Calculated properties

| Crystal | Case | Theory | Mean Y-O bond length [Å] | Mean Y-N bond length [Å] | Shortest intermolecular O-H contact [Å] | Shortest intermolecular C-H contact [Å] | Shortest intermolecular H-H contact [Å] | Shortest intermolecular Y-C contact [Å] |
|---|---|---|---|---|---|---|---|---|
| solid Y(C9H15O2)3(bipy) (C9H15O2 has SMILES CC(C)C(=O)C=C([O-])C(C)C) | molecular crystal, space group P-1, 4 formula units per primitive cell, hypothetical packing copied from the Er analogue | rev-vdW-DF2 | 2.319 | 2.570 | 2.33 | 2.64 | 2.15 | 4.19 |